- rhombohedral LaNi<sub>2</sub>Si (#166): PBEsol + Boltzmann transport (remark: the same calculation in r2SCAN missed its lab check) ρ<sub>ph</sub> along the a axis at 295 K 14.1 μΩ cm, ρ<sub>c</sub>(295 K), phonon-limited 46.7 μΩ cm, direction-averaged phonon-limited resistivity at 295 K 18.4 μΩ cm
- nitrided SiO<sub>2</sub> on the (0001) and (000-1) faces of 4H-SiC, C atom (bonded to 3 Si at 1.98 to 2.00 Å; 0.0 Å from the defect's centre; 0.4 Å into the amorphous SiO2 from the interface at the Si face (0001) of 4H-SiC) at a C dangling bond (backed by three Si, a C adatom over a second-layer C) (charge 0; spin moment 1 μB; 0.4 Å into the amorphous SiO2 from the interface at the Si face (0001) of 4H-SiC) in a stack: HSE06 ΔSCF (remark: atoms' shifts narrowly missed their lab check; one small model of the interface; the mean of any spin-split line; includes this model's interface dipole) C 1s core-level shift relative to the mean binding energy inside defect-free 4H-SiC 0.51 eV
- vacancy-compensated In-doped Pca2₁ Hf<sub>0.5</sub>Zr<sub>0.5</sub>O<sub>2</sub>, In on 12.5% of cation sites and vacancies on 3.12% of O sites, stress-free, one quasi-random Hf14Zr14In4O62 cell: r2SCAN (remark: not checked against measurements) K<sub>VRH</sub> 195 GPa, shear modulus (Voigt–Reuss–Hill average) 85 GPa
- single F-for-O substitution in amorphous-phase InGaZnO<sub>4</sub>, at an O site originally bonded to Ga at 1.89 Å, Zn at 1.95 Å, In at 2.12 Å: r2SCAN (remark: a learned potential made the glass; not checked against measurements; one site in one model) transition level (1+/1−) below E<sub>c</sub> -1.46 eV
- anatase polymorph of TiO<sub>2</sub> doped substitutionally with 1 Sc (for Ti) and interstitially with 1 H per 16 formula units, lowest arrangement found, stress-free, space group Pm, the ideal anatase cell's axes a ≤ b: PBEsol (remark: not checked against measurements) lattice parameter a 3.780 Å, lattice constant b 3.789 Å, lattice constant c 9.613 Å, volume per f.u. 34.42 Å³, largest absolute difference between a cell angle and 90° 0.2 deg
- t-Hf<sub>0.5</sub>Zr<sub>0.5</sub>O<sub>2</sub> (112) slab in vacuum (P42/nmc, 8 cation layers), indexed on a 3.6 × 3.6 × 5.2 Å cell, Hf and Zr in alternate planes, with 1 × (O replaced by NH) on each face per 37 Å² cell: r2SCAN+rVV10 (remark: not checked against measurements; it may have no barrier to the lower form; only metastable) in-plane surface stress τ in the direction of the 5.06 Å cell vector (positive in tension) -2.69 N/m, surface stress perpendicular to the 5.06 Å cell edge (tensile positive) 8.58 N/m, surface shear stress magnitude along the 5.06 Å cell vector 0.26 N/m
- perovskite SrTiO<sub>3</sub> with 1 Sr replaced by La and 1 Ti by Al in a supercell of 4 formula units, lowest arrangement found, (111) film at -2% biaxial strain, space group P1: LDA (remark: not checked against measurements; for one orientation of the dopants) ΔE<sub>strain</sub> relative to the unstrained structure 59.2 meV per formula unit, average in-plane stress (tensile positive) -8.6 GPa
- tetragonal (P4mm) PbTiO<sub>3</sub>(001) sandwiched between short-circuited Pt(001) electrodes, 17 cation planes thick, ending in TiO2, fcc Pt strained to fit the film, abrupt single-domain model, planes counted from the interface that the polarization points away from: r2SCAN+rVV10 (remark: not checked against measurements) mean QTAIM charge of the cations in cation plane 7 2.29 e, mean QTAIM charge of the cations in cation plane 8 1.43 e, mean QTAIM charge of the cations in cation plane 9 2.29 e, mean QTAIM charge of the cations in cation plane 10 1.43 e, mean QTAIM charge of the cations in cation plane 11 2.29 e, mean QTAIM charge of the cations in cation plane 12 1.43 e
- gaseous Ni(CO)2, name: dicarbonylnickel: CCSD(T)//ωB97X-D3(BJ) (remark: not checked against measurements; spin-contaminated) vertical electron affinity 0.22 eV, adiabatic EA 0.38 eV, vertical photodetachment energy of the anion 0.47 eV
- reaction NbCp(CO)2* → NbCp(CO)* + CO* on Si-terminated NbSi2(10-12): optB88-vdW//rev-vdW-DF2 (remark: this method puts whole depositions too far uphill; the surface itself rearranges) ΔE of reaction with adsorbates at infinite separation -0.52 eV
- gas-phase reaction GaH2(NEtMe) → GaH2(NHMe) + C2H4: transition-state theory on ωB97M-V//PBE0-D3(BJ) (remark: not checked against measurements) base-10 logarithm of the high-pressure limiting rate constant (in s⁻¹) at 200 °C -20.3, base-10 logarithm of the high-pressure limiting rate constant (in s⁻¹) at 300 °C -14.4, base-10 logarithm of the high-pressure limiting rate constant (in s⁻¹) at 400 °C -10.3
- methylated amorphous SiO2 (a model of SiOCH), with 2.8 Si-CH3 and 1.4 OH per nm², reaction [C4H9O3P]H* + MoO2Cl2 → [C4H9O3P]MoO2Cl* + HCl at a full inhibitor layer of butylphosphonic acid (bound by BuPO3H2 + OH* → PC4H10O3* + H2O; 0.7 per nm²), 1.45 nm² cell: r2SCAN+rVV10 (remark: not checked against measurements; from a constrained structure, not a true saddle; one patch of a glass that a learned potential made; the constraint may raise the top; the slab may have a lower form) transition-state level, with the zero of energy at the separated reactants -0.31 eV, transition-state energy relative to the adsorbed state 0.61 eV
- CH<sub>3</sub>OH* dissociation into CH<sub>3</sub>* and OH* on Rh(211): RPBE//rev-vdW-DF2 (remark: not checked against measurements) ΔE of reaction with adsorbates at infinite separation -0.79 eV
- near-interfacial nitrogen vacancy in the SiO<sub>2</sub>/GaN(1-100) system, 3.4 Å into the GaN from interface 2, at a site bonded to 4 Ga: HSE06 (remark: one site in one model) net magnetic moment (spin only) in charge state -1 0.00 Bohr magnetons, nearest Ga–Ga spacing across the vacancy for q = -1 2.65 Å
- surface step MoO<sub>2</sub>Cl<sub>2</sub>* + H* → MoO<sub>2</sub>Cl* + HCl* on the (321) face of molybdenum: r2SCAN+rVV10//rev-vdW-DF2 (remark: the same calculation in rev-vdW-DF2 missed its lab check; probably too high; only an estimate, as no saddle converged) activation energy relative to the separately adsorbed reactants 2.81 eV
- the gas-phase oxidative addition Ru(dmbd)(CO)2 + H2O → RuH(dmbd)(OH)(CO)2, dmbd: 2,3-dimethylbutadiene: transition-state theory with Eckart tunneling on PBE0-D3(BJ)//ωB97X-D3(BJ) (remark: the same calculation in ωB97M-V missed its lab check on rates; part of the path wasn't followed, so the barrier may be higher; may be far slower at low pressure) log10 rate constant (cm3 molecule-1 s-1, 100 °C, high-P limit) -27.8, log10 rate constant (cm3 molecule-1 s-1, 200 °C, high-P limit) -24.9, log10 rate constant (cm3 molecule-1 s-1, 300 °C, high-P limit) -22.9, log10 rate constant (cm3 molecule-1 s-1, 400 °C, high-P limit) -21.5